Computed values

Compound & Symmetry & System & Method & Remark & Result \\
\hline
clean (001) face of TiSi2 in the C54 structure & - & surface Ti atom (bonded to 8 Si, and to As of the adsorbate; level with the adsorbate-free surface's top heavy atom) beside intact adsorbed AsH3, coverage 0.64 per nm² & r2SCAN on r2SCAN+rVV10 geometries & the thin slab distorts; the surface is metastable, as it has a lower form; at best metastable, as a reacted form is lower & Bader atomic charge q(Ti) in the electronic ground state 1.24 e; QTAIM charge of Ti in the presence of the core hole, including the hole's charge 0.82 e \\
amorphous HfO2 between TiN(001) electrodes with 5.2 more O per nm² & - & added Ti atom (bonded to 6 O at 1.80 to 2.42 Å; 2.6 Å into the amorphous HfO2 from the electrode's outer plane) at Ti on Hf's site (2.6 Å into the amorphous HfO2 from the electrode's outer plane) in a stack & r²SCAN & one small model of the interface; the stack has a lower, rebuilt form & net atomic charge of Ti from Bader analysis of the ground state 2.32 e; change in the atom's electron count on creating its core hole, for bands within about 1 eV of the Fermi level 1.01 \\
bare TiN(100) & - & surface Ti atom (bonded to 5 N, and to Cl of the adsorbate; level with the adsorbate-free surface's top heavy atom; one of 5 alike) beside the adsorbed product of the step MoCl5 → MoCl4* + Cl*, coverage 0.86 per nm² & r2SCAN on r2SCAN+rVV10 geometries & the product may have lower forms & Bader atomic charge q(Ti) in the electronic ground state 1.86 e; QTAIM charge of Ti in the presence of the core hole, including the hole's charge 1.44 e; ground-state spin moment localized on Ti -0.04 μB; Ti local magnetic moment (spin part, with core hole) 1.94 μB; range (max − min) of Ti 2p3/2 shifts over like atoms in the initial-state approximation 0.34 eV \\
anatase TiO2 & I41/amd & Ge on Ti's site, charge 0, atom: Ti with 6 O at 1.91 to 2.03 Å, 3.0 Å from the defect & r²SCAN & - & ground-state q_Bader(Ti) 2.34 e; Δq_Bader(Ti) relative to the pristine bulk 0.00 e \\